[VASP (PBE)] NV defect (q = −1) in (−1, −1, +0.5)%-strained diamond with one Si in a side position and another in a back position: axial zero-field splitting = 3183 MHz, transverse ZFS E = 623 MHz, C-13 Fermi contact constant AFC at C1 = 164 MHz
[r2SCAN meta-GGA] SrNi₂Ge₂ (strontium nickel germanide) (space group I4/mmm): total magnetic moment per atom = 0.00 μB/atom
[r2SCAN+rVV10] Cu₃VO₄ (copper vanadium oxide) (space group I-42m): V/N = 11.3 Å^3/atom
[r2SCAN meta-GGA] KNa₃HgO₃ (potassium sodium mercury oxide) (space group P4/nmm): V/N = 18.1 Å^3/atom